Calculated properties

Ta₂Mo₄Fe₇ (R3̄m) / GGA-PBE / computed band gap on the k-point mesh, which may exceed the true gap (0 if below 0.1 eV) 0.00 eV